DFT results

Compound  Case  Theory  Remark  Change in the same atom's Ge 2p binding energy on introducing the defect [eV]
GeO2 on Ge(001)  Ge atom (bonded to 1 O at 1.82 Å and 2 Ge at 2.44 to 2.47 Å; 2.0 Å from the defect's centre; 0.8 Å into the Ge from the interface) at interstitial H (charge -1; 1.0 Å into the amorphous GeO2 from the interface) in a stack  r2SCAN ΔSCF on HSE06 geometries  atoms' shifts narrowly missed their lab check; one small model of the interface; includes a wider rearrangement of the stack; atoms move off their sites; the H stays a proton, with its electrons on the stack's own atoms  -1.67